First-principles data

1. C49 ZrSi2: r2SCAN+rVV10 electronic DOS in a window of about ±0.2 eV centered on the Fermi energy 0.219 states/eV per atom
2. VAg2 [Cmcm]: hybrid DFT (HSE06) (remark: not the ground state; doubtful: the cell isn't fully relaxed) electronic DOS in a window of about ±0.2 eV centered on the Fermi energy 0.312 states/eV per atom, spin polarisation in the vicinity of the Fermi level -28.73 %, largest local magnetic moment (spin contribution) 2.745 μ_B
3. Mg2LuAs2 [P-3m1], on the lattice of Mg2LaAs2: DFT (r2SCAN) electronic DOS in a window of about ±0.2 eV centered on the Fermi energy 0.387 states/eV per atom
4. orthorhombic Ca-Sc-Zn compound CaScZn4 [Pmmm, no. 47], +2% (001) biaxial strain: vdW-DF2 electronic DOS in a window of about ±0.2 eV centered on the Fermi energy 0.734 states/eV per atom, total energy per atom referenced to zero strain 5.185 meV per atom, average in-plane stress (tensile positive) 2.009 GPa
5. orthorhombic Co-Pd-Ag-In compound CoPdAgIn [Pmmm, no. 47], sheared by +1.5% between the [001] and [010] axes: AM05+SOC electronic DOS in a window of about ±0.2 eV centered on the Fermi energy 1.075 states/eV per atom, largest local magnetic moment (spin contribution) 1.378 μ_B, magnitude of the largest atomic orbital magnetic moment 0.144 μ_B
6. tetragonal Al-Pt-Pd compound Al2PtPd [P4/mmm, no. 123], using the Mg2PtPd cell parameters: DFT (PBEsol) electronic DOS in a window of about ±0.2 eV centered on the Fermi energy 0.420 states/eV per atom, mean magnitude of the group velocity on the Fermi surface 6.612 10⁵ m/s, free-carrier plasma energy averaged over all directions 7.133 eV, Drude ħω_p (ab-plane component) 6.710 eV, c-axis unscreened plasma energy 7.911 eV, (ρλ)_avg over directions 8.896 10⁻¹⁶ Ω m²
7. orthorhombic gold tin antimonide (AuSnSb) [Pmn2_1, no. 31], using the NiSnSb cell parameters: HSE12s electronic DOS in a window of about ±0.2 eV centered on the Fermi energy 0.356 states/eV per atom
8. tetragonal Na2Fe2OTe2 [I4/mmm, no. 139]: EV93 electronic DOS in a window of about ±0.2 eV centered on the Fermi energy 0.398 states/eV per atom, spin polarisation in the vicinity of the Fermi level -67.79 %, largest local magnetic moment (spin contribution) 3.440 μ_B